| compound | space group | theory | formation energy [eV per atom] | measured |
|---|---|---|---|---|
| 1T-TiS2 | P-3m1 | rev-vdW-DF2 | -1.47 | formation enthalpy = -407.1 kJ/mol (A (low-temperature solid), 298 K) |
| CaCoNi3O8 | R-3m | r2SCAN meta-GGA | -1.44 | - |